DFT results

| Crystal | Symmetry | Case | Functional | Remark | Result |
|---|---|---|---|---|---|
| LaYAuSi3 | Fmmm | neutral Si-on-Au antisite, 24-atom cell | vdW-DF | - | N(E) within ~0.4 eV of E_F 0.367 states/eV per atom |
| sodium hydrosulfide (NaHS) | R3m, No. 160 | (11-20) slab, slab thickness = 19.9 Å | DFT-HSE06 | - | electron affinity (EA) 1.89 eV |
| β-NaFeO2-type cadmium germanium nitride | - | - | DFT-HSE06 | - | atomic volume 13.1 Å^3/atom |
| Bi2Rb3Cs3 | P3m1, No. 156 | (11-20) slab, slab thickness = 6.4 Å | DFT-PBEsol | - | electron affinity (EA) 1.84 eV |
| beta-strontium cyanamide | - | (11-20) slab, slab thickness = 3.9 Å | DFT-r2SCAN | - | surface energy σ 0.56 J m-2 |
| LaK3Br6 | R-3, No. 148 | - | DFT-r2SCAN | - | atomic volume 40.9 Å^3/atom |
| PdZrSb | Pnma, No. 62 | (001) slab, slab thickness = 4.0 Å | HISS | doubtful: it includes the strain energy of another functional's geometry | surface energy σ 1.66 J m-2 |
| BiVO3 | Pnma, No. 62 | - | DFT-PBEsol | - | atomic volume 11.7 Å^3/atom |
| AgCu3Pt6W2 | I4mm, No. 107 | - | DFT-PBEsol | - | E_f -0.19 eV per atom |
| Al4Au8Ca | C2/m, No. 12 | - | r²SCAN+D3(BJ)-ATM | - | N(E) within ~0.4 eV of E_F 0.296 states/eV per atom |
| GaRhRuTa | I-4m2, No. 119 | (100) slab, slab thickness = 4.1 Å | DFT-PBEsol | - | surface energy σ 2.48 J m-2 |
| GaMoO3 | C2/c, No. 15 | (001) slab, slab thickness = 7.8 Å | N12 | not the ground state; doubtful: it includes the strain energy of another functional's geometry | surface energy σ 0.66 J m-2 |
| V4GaGe | P4/mmm | (110) surface, 8.9 Å film | DFT-r2SCAN | - | magnetic moment 0.56 μB/atom |
| AlCr5 | Cmmm, No. 65 | (100) slab, slab thickness = 8.2 Å | optB86b-vdW | doubtful | N(E) within ~0.2 eV of E_F 0.887 states/eV per atom; degree of spin polarisation around E_F 0.20 %; maximum spin magnetic moment on a single atom 1.788 μB |
| AgTi4C3 | P6_3/mmc, No. 194 | Au-on-Ag substitution, Au doping level: 25% | HSE12 | - | N(E) within ~0.4 eV of E_F 0.253 states/eV per atom |
| Ni2MgCa2 | Immm, No. 71 | (100) slab, slab thickness = 10.3 Å | DFT-r2SCAN | doubtful | N(E) within ~0.2 eV of E_F 0.473 states/eV per atom |
| NiCsC2N2Br | I4/mmm, No. 139 | - | PBEsol+DMFT | - | largest lasting magnetic moment of any d shell in the paramagnetic regime 1.791 μB; max. d-shell μ_inst 1.865 μB |
| Pt3Ni4 | Immm | (010) surface, 8.9 Å film | DFT-PBEsol | - | work function 5.27 eV |
| double perovskite LaMgNaTeO6 | - | Nb-on-Te substitution, 1 out of 4 | WC | doubtful: the moment doesn't fit the electron count, so bands are partly filled on this k-mesh | total magnetic moment per cell 0.745 μB; maximum spin magnetic moment on a single atom 0.126 μB |
| rock-salt SnTe | Fm-3m | N substituting for Te, 1 in 16 | PET-MAD-S 1.6 (machine-learned potential) | - | substitution energy E_sub 1.98 eV |
| ZnAuZr2 | Fmmm, No. 69 | - | SOGGA | - | calculated E_gap 0.00 eV |
| Cu6PdPt5 | P2/m, No. 10 | Ag-on-Pt substitution (next to 8 Cu and 4 Pt), 1 out of 10 | DFT-r2SCAN | - | N(E) within ~0.4 eV of E_F 0.813 states/eV per atom |
| Mn2Cl2BrI | Cm | neutral Cl vacancy (site 1 of 2), 24-atom cell, from the pure elements | vdW-DF-cx | doubtful: it includes the strain energy of another functional's geometry | ΔE_f 3.86 eV |
| lithium oxide (Li2O) | P4_2/mnm, No. 136 | (001) slab, slab thickness = 13.8 Å | r²SCAN+D4 | - | electron affinity (EA) 1.42 eV |
| CsSrBiBr6 | P312 | - | DFT-r2SCAN | - | CBM effective mass 1.13 m0 |
| ZrTi2Te6 | P-31m | - | vdW-DF3-opt2 | - | atomic volume 27.6 Å^3/atom |
| dicalcium nitride (Ca2N) | R-3m, No. 166 | neutral interstitial O atom, 36-atom simulation cell | DFT-PBEsol | - | N(E) within ~0.4 eV of E_F 0.286 states/eV per atom |
| In2IrO6 | P4_2/mnm, No. 136 | (001) slab, slab thickness = 14.7 Å | DFT-HSE06 | doubtful | calculated E_gap 0.72 eV |
| Sb4Te3 | C2/m, No. 12 | - | HSE06+D3(BJ) | - | calculated HOMO-LUMO energy gap ΔE_HL 0.016 eV |
| SnYMg2N | P4/mmm, No. 123 | neutral Sn on the Y site, vs. pure elements, 30 atoms/cell | DFT-HSE06 | doubtful: it includes the strain energy of another functional's geometry | ΔE_f 4.62 eV |
| Zn2Co5Mn | I4/mmm, No. 139 | (100) slab, slab thickness = 6.0 Å | DFT-HSE06 | doubtful | work function 4.50 eV |
| Y4Zr4Bi3Sb | Amm2 | - | PET-OMat-S (machine-learned potential) | - | E_f -0.63 eV per atom |